Calculated properties

Si(100)-(2×1) passivated with one Cl per dimer atom (two per dimer), etch step (*Ge)2SiCl2 + HCl(g) → (*Ge)SiCl3 + *GeH (HCl breaking the Si-Ge back bond; once the site has reacted with 1 Cl2; Ge in place of two of the site's Si neighbours), 1.18 nm² surface cell by rev-vdW-DF2//r2SCAN+rVV10 (remark: not checked against measurements; includes the strain of a crowded layer) → adsorption energy before reaction (negative if bound) -0.16 eV, reaction energy (from the separated reactants to the product) -0.03 eV, reaction energy (from the separated reactants to the product, at the best site found) -0.83 eV
the reaction NiCp2* → Ni(cyclo[CCHCHCHCH])(Cp)* + H* on Ni/Si-terminated NiSi(111) precovered with 1.9 (Cp) per nm², 1.54 nm² cell by RPBE//rev-vdW-DF2 (remark: any barrier to entering the layer is left out) → energy of the transition state relative to the gas-phase reactant 1.09 eV
bare amorphous InGaZnO4, C atom (bonded to 3 F and C; C-F 1.33 to 1.34 Å, C-C 1.55 Å) of intact adsorbed hexafluoroacetylacetone (enol), coverage 0.86 per nm² by PBEsol ΔSCF on r2SCAN+rVV10 geometries (remark: its lab check passed, but had no case like this; one small patch, and a learned potential made the glass; at best metastable, as a reacted form is lower; a bond of the surface opens) → core-level C 1s binding energy (from the vacuum level of the adsorbate-free surface, calibrated to one measured line) 297.48 eV
surface-hydroxylated m-ZrO2(-111) (4.5 OH_br/nm²), Si atom (bonded to 3 C and Cl) of intact adsorbed SiMe3Cl, areal coverage of 0.75 per square nanometer by r2SCAN on r2SCAN+rVV10 geometries (remark: at best metastable, as a reacted form is lower) → Bader charge of Si (ground state) 2.80 e, Bader charge of Si (with the core hole, counting its charge) 1.91 e, adsorbate's gain of Bader electrons with the core hole (which overstates the charge transfer) 0.09
an isolated pair of neutral S and Rh atoms, lowest electronic state found by scalar-relativistic r2SCAN → highest occupied orbital energy (0.25 Å apart) -5.95 eV, highest occupied orbital energy (0.3 Å apart) -6.04 eV, highest occupied orbital energy (0.35 Å apart) -6.29 eV, highest occupied orbital energy (0.4 Å apart) -5.92 eV, highest occupied orbital energy (0.45 Å apart) -5.99 eV, highest occupied orbital energy (0.5 Å apart) -6.34 eV
amorphous form of In2O3, In atom (with a share of the trapped electrons; neighbours O at 2.09, 2.16, 2.24 and 2.26 Å; nearest metal In at 3.11 Å; 2.04 Å from the defect) at an O vacancy (charge 0; the missing O was bonded to 3 In; nearest metals In at 1.7 Å, In at 2.0 Å, In at 2.6 Å, In at 3.8 Å and In at 3.8 Å) by HSE06 ΔSCF on r2SCAN geometries (remark: not checked against measurements; a learned potential made the glass; it may ionize in a larger cell) → core-level In 3d binding-energy shift (relative to its element's mean in the defect-free film) -0.36 eV
reaction star-C4* → CCC* + C* on Si-terminated tetragonal WSi2(112), star-C4: three bare carbon atoms around a fourth by RPBE//rev-vdW-DF2 (remark: not checked against measurements; the surface itself rearranges) → reaction energy (each species adsorbed separately) -0.52 eV
GeF(NH2) + NH2 dissociation channel of the isolated GeF(NH2)2 molecule by r2SCAN-D4//ωB97X-D3(BJ) (remark: not checked against measurements) → bond dissociation energy at 0 K 1.40 eV
SiO2/Si(110) (model 2), Si dangling bond (backed by three Si, a centre of the Pb family) near the interface, d_int = 1.2 Å (in Si, from interface #1) by HISS (remark: one site in one model; the same calculation in HSE06 failed its lab check) → transition level above valence band of Si (+1/0) 0.16 eV, transition level above valence band of Si (0/-1) 1.31 eV
gadolinium-doped Hf0.5Zr0.5O2 in the polar Pca2_1 phase, Gd on 6.25% of cation sites with compensating V_O on 1.56% of O sites, (001) film, -2% biaxial strain, Hf15Zr15Gd2O63 SQS cell, homogeneous polarization switching via Pbcm with O crossing the cation planes by r2SCAN+rVV10 → mean travel of the anions relative to the cations 0.693 Å, effective charge of an anion over its travel -1.97 e
single adatom of Cr on a one-layer-thick MoS2 sheet by transition-state theory on HSE06//r2SCAN+rVV10 with r2SCAN+rVV10's prefactor (remark: the same calculation in r2SCAN+rVV10 missed its lab check on barriers) → rate per path of hopping in the easiest direction (25 °C) 4.4e+09 s⁻¹, rate per path of hopping in the easiest direction (100 °C) 1.8e+10 s⁻¹, rate per path of hopping in the easiest direction (250 °C) 8.6e+10 s⁻¹, rate per path of hopping in the easiest direction (400 °C) 2.1e+11 s⁻¹
Ge, silicon-hydrogen pair (Si_Ge–H_i), at the measured lattice, charge +1, C3v symmetry, local vibrational mode: the highest of 4, an asymmetric Si-H-Ge stretch by DFT-HSE06 (remark: rough, as the stretch pulls hard on its neighbours) → harmonic wavenumber (64-site cell, one k-point) 1989 cm-1
gaseous Ti(C5Me5)(OMe)2, name: dimethoxo(pentamethylcyclopentadienyl)titanium by ωB97M-V without VV10//ωB97X-D3(BJ) → dipole moment 1.62 D
amorphous SiO2 with 4.1 OH per nm², reaction O-H* + Ru(PhEt)(Et-chd) → O-Ru(PhEt)(Et-chd·H)* (Ru(PhEt)(Et-chd) = (1-ethyl-1,4-cyclohexadiene)(ethylbenzene)ruthenium) at a full inhibitor layer of (dimethylamino)trimethylsilane (bound by SiMe3(NMe2) + H* → SiC3H9* + C2H7N; 2.8 per nm²), 1.45 nm² cell, gas at 10 Pa by transition-state theory on r2SCAN+rVV10 (remark: not checked against measurements; a higher saddle may lie on the way; a spectator ligand has slipped on or left its metal; an unconfirmed saddle; one patch of a glass that a learned potential made; the slab has a lower form; with estimated vibrations) → log10 of the reverse rate constant in s⁻¹ (250 °C) 5.5
RuAl (space group Pm-3m), interstitial P by LAK + defect scattering theory (remark: not checked against measurements; a host atom left its site as it relaxed) → residual resistivity in the dilute limit 4.26 μΩ cm per at.%
monoclinic HfO2 (space group P21/c), Co on Hf's site, net spin 4 μB at charge +1 and 5 μB at charge 0, in a metastable form at charge +1 by HISS (remark: the same atoms are lower as another defect; may be a broken-symmetry spin state) → mass-weighted displacement ΔQ between the charge states (+1/0) 3.57 amu^½ Å, largest displacement of an atom between the charge states (+1/0) 0.17 Å
amorphous Al2O3 network, reaction Al-O + NH3 → Al-NH2 + H-O of one molecule with one Al-O bond, scission of a representative 1.82 Å bond, with 5 O around the attacked aluminum and 3 Al around the leaving oxygen, whose other bonds lie 118° and 132° from it by transition-state theory on r2SCAN+rVV10 (remark: not checked against measurements; a learned potential made the glass; other bonds change too; may be several orders of magnitude too high; the search is unsure in glasses with a metal; includes the molecule's move from another atom, where it may react more easily; the attacked bond doesn't fully break; no tunnelling or back reaction) → log10 of the rate constant in s⁻¹ (once the molecule is beside the bond, 25 °C) 2.3
θ-CuAl2 (101)[010] symmetric tilt grain boundary with Mn replacing Cu, with 4.34 solute atoms per square nanometre by LDA + Landauer transport (remark: the same calculation in r2SCAN missed its lab check on pure metals' clean boundaries; a lower structure of the clean boundary exists; the solute hardly binds there; the solute's site lies off the boundary plane; the functionals differ widely on the added resistance; what a magnetic solute adds depends strongly on the functional; the functionals differ on the solute's moment; may not be converged) → specific resistance added to the clean boundary's 0.714 fΩ m², specific resistance 1.34 fΩ m², mean electron reflection probability 57.9 %, Landauer conductance per area 0.4318 ×10¹⁵ S/m²
clean Mo(110), reaction Mo(PhEt)2 → C16H19Mo* + H* (by C-H scission; Mo(PhEt)2 = bis(ethylbenzene)molybdenum) at a full inhibitor layer of (dimethylamino)trimethylsilane (bound by SiMe3(NMe2) → SiC5H14N* + ½ H2; 2.0 per nm²), less one molecule per cell,, supercell area 1.54 nm², p_gas = 10 Pa by transition-state theory on optB88-vdW//r2SCAN+rVV10 (remark: not checked against measurements; a structure isn't fully relaxed; assumes that the H is carried off; with estimated vibrations) → log10 of the net rate per site in s⁻¹, ignoring competing reactions (150 °C) 4.2, log10 of the net rate per site in s⁻¹, ignoring competing reactions (250 °C) 4.1, log10 of the net rate per site in s⁻¹, ignoring competing reactions (350 °C) 4.1
wurtzite GaN (space group P63mc), F on N's site next to F on N's site, charge +2, atom: Ga with 2 N at 1.92 to 1.93 Å, 1 F at 2.03 Å and 1 Ga at 2.45 Å, 1.6 Å from the defect by PBEsol ΔSCF on r2SCAN geometries (remark: such values missed their lab check, which had only other elements) → core-level Ga 2p binding-energy shift (relative to the perfect crystal) 0.97 eV
amorphous In-Ga oxide (In:Ga = 1:5), O atom (bonded to 2 In and 1 Ga; 3.45 Å from the defect) at interstitial H (charge -1; as H on metal; nearest metals Ga at 1.6 Å, In at 2.5 Å, Ga at 3.0 Å, Ga at 3.2 Å and Ga at 3.5 Å) by LAK on r2SCAN geometries (remark: such values missed their lab check; a learned potential made the glass; usually not the lowest form at this charge) → quadrupole coupling C_Q of ¹⁷O 4.31 MHz
orthorhombic TiSi2 (space group Fddd, orthorhombic), cleavage along the (010) plane, C54, lattice parameters b < a < c, interplanar spacing at the cut 1.20 Å, Ti and Si in the top layer of each surface by DFT-r2SCAN → rigid separation energy (at a rigid opening of 1.4 Å) 3.457 J/m², rigid separation energy (at a rigid opening of 1.9 Å) 3.991 J/m², rigid separation energy (at a rigid opening of 2.6 Å) 4.336 J/m², rigid separation energy (at a rigid opening of 3.6 Å) 4.513 J/m², rigid separation energy (rigidly separated, far apart) 4.584 J/m²
cubic SiGe (space group F-43m, cubic), struck Si lattice atom, individual trajectory, 144-atom cell, T = 0 K, struck atom bound to 4 Ge atoms and given 9.95 eV of kinetic energy, directed about 3° from [-1-1-1] and 68° from the direction of a bonding partner, Ge atom 4.1 Å forward along the recoil axis at a lateral offset of 2.1 Å by r2SCAN molecular dynamics → distance of the struck atom from its site (at 4.04 fs) 0.33 Å, distance of the struck atom from its site (at 5.44 fs) 0.44 Å, distance of the struck atom from its site (at 8.31 fs) 0.67 Å, distance of the struck atom from its site (at 11.31 fs) 0.89 Å, distance of the struck atom from its site (at 17.65 fs) 1.33 Å, distance of the struck atom from its site (at 24.44 fs) 1.78 Å
outward C diffusion at Ru(10-10), C areal density 1.4 nm⁻², from the energetically preferred site 2.15–4.3 Å below the surface to that in the top 2.15 Å by rev-vdW-DF2 → overall barrier (without zero-point energy) 1.60 eV, zero-point correction to the barrier -0.01 eV, rate prefactor (300 °C) 7.7e+12 s⁻¹
orthorhombic Ru2Si (space group Pnma, orthorhombic), stoichiometric composition by PBEsol + transition-state theory with r2SCAN vibrations (remark: the same calculation in r2SCAN missed its lab check on diffusion in compounds; a lower path may exist) → Arrhenius activation energy at 300 °C of the net-transport (not tracer) diffusivity of Ru (along a) 3.61 eV, log10 of the net-transport (not tracer) diffusivity of Ru in cm²/s at 100 °C (along a) -49.7, log10 of the net-transport (not tracer) diffusivity of Ru in cm²/s at 300 °C (along a) -32.7, log10 of the net-transport (not tracer) diffusivity of Ru in cm²/s at 400 °C (along a) -27.9
transition state of the gas-phase silylation Si(CH3)3(N(CH3)2) + Si2H6 → CH3Si(CH3)2SiH3 + SiH3N(CH3)2, on the singlet potential energy surface by ωB97X-D3(BJ) → magnitude of the imaginary frequency 122 cm-1, total Hirshfeld charge on the first reactant's atoms 0.08 e
bare β-Si3N4(0001), Cl atom (bonded to Si of the surface) of reacted SiH2Cl2 (split into ClH2Si (on N and Si) and Cl (on Si)), coverage 0.67 per nm² by PBEsol ΔSCF on r2SCAN+rVV10 geometries (remark: not checked against measurements; the surface is metastable, as it has a lower form; other products may be lower) → core-level Cl 2p3/2 binding-energy shift (relative to Cl bonded to Si in gaseous SiH2Cl2) -1.29 eV
reaction WH2(cyclo[CCHCHCHCH])(Cp)* → WH2(Cp)* + cyclo[CCHCHCHCH]* on W(110) by RPBE//rev-vdW-DF2 → activation barrier from the adsorbed reactant 0.99 eV
AlN (wurtzite), Sc content 50% of cation sites, (0001) epitaxial film, +2% biaxial strain, alloy modeled by one Al24Sc24N48 SQS, polarization reversal of 48 formula units along the lowest path found without constraints by r2SCAN+rVV10 → volume per cation site (at the transition state) 23.00 Å³, c/a ratio (at the transition state) 1.291, calculated band gap (at the transition state) 1.50 eV
the reaction H2O* + O* → 2 OH* on Rh(211) by RPBE//rev-vdW-DF2 (remark: not checked against measurements) → reaction energy (each species adsorbed separately) -0.54 eV
VCl4 (space group P21/c) by RPBE//rev-vdW-DF2 (remark: not checked against measurements; open d shells are described poorly without a U) → energy of formation -1.15 eV/atom
a-InGaZnO (In:Ga:Zn = 2:3:1), O atom (bonded to 3 In; to 3 In and 1 Ga without the defect; 1.65 Å from the defect) at interstitial H (charge -1; as a hydroxyl; nearest metals Ga at 2.5 Å, Ga at 2.7 Å, In at 2.8 Å, In at 3.0 Å and Ga at 3.2 Å) by DFT-r2SCAN (remark: not checked against measurements; a learned potential made the glass; it may ionize in a larger cell; metals trap two of the electrons, and in HSE06 such forms are almost never as stable as charge +1; without the cell's charged background, about 0.2 eV higher per unit of positive charge; with the core hole its sign may differ) → initial-state O 1s binding-energy shift (relative to its element's mean in the defect-free film) -0.56 eV, initial-state O 1s binding-energy shift (relative to the same atom without the defect) -0.84 eV